First-principles data

formula; symmetry; system; functional; remark; enthalpy of formation [eV/atom]
Sn3AsO4F3; R3; -; r²SCAN; -; -1.82
SrCdCr2O8; I-4m2; -; WC; doubtful: it includes the strain energy of another functional's geometry; -1.96
Mo4S3; R-3m; -; r²SCAN+rVV10; -; -0.17
AuAlO2; I-42d; -; N12; -; -1.57
Mg7NiO8; P4/mmm; -; r²SCAN; -; -2.81
Ti2MoGe2Si4; C222; -; AM05; doubtful: it includes the strain energy of another functional's geometry; -0.59
NbMo2S4Se2; P3m1; -; BEEF-vdW; -; -0.83
BiTe2Cl4; P-1; -; PET-OMat-S+D3(BJ) (machine-learned potential); -; -0.86
FePd6Co; P4/mmm; -; PET-OMat-S (machine-learned potential); -; -0.03
Cr3W3Ge2; R32; -; MACE-MPA-0 (machine-learned potential); -; 0.04
BaSBr; C2/m; -; PET-MAD-S 1.6 (machine-learned potential); -; -2.07
Ca2RuTaO6; C2/m; -; GGA-PBEsol; -; -2.57
Zn7MgSe7Te; P3m1; -; GGA-PBEsol; -; -0.68
CsRbCa2Sb2; P4mm; -; GGA-PBEsol; -; -0.82
Y2Co4SiGe; Amm2; FM; GGA-PBEsol; -; -0.58
Ag2InGaO4; P312; -; WC; -; -1.16